Calculated properties

When Sr2NdMn3O9 [C2/c] is calculated with PBEsol+DMFT at 600 K, paramagnetic (remark: 4f moments left out; 4f levels left out), the largest instantaneous local moment along one axis by DMFT is 3.57 μB, the paramagnet's largest lasting local moment along one axis by DMFT is 3.39 μB and the paramagnet's gap by DMFT is 0.0 eV. We ran r2SCAN+rVV10 on CdAg₂SiS₄ [Pc] and found that its density is 4.58 g/cm³, its energy above competing phases is -10 meV/atom and its cohesive energy is 3.66 eV/atom. When Pd3Se [Cmcm] is calculated with DFT-r2SCAN, the top edge of the filled d states is -0.83 eV. We ran r2SCAN+rVV10 on HgGeTe [P3m1] and found that its density is 8.21 g/cm³, its energy above competing phases is 131 meV/atom, its cohesive energy is 2.41 eV/atom and its states at Fermi level is 0.21 per eV per atom.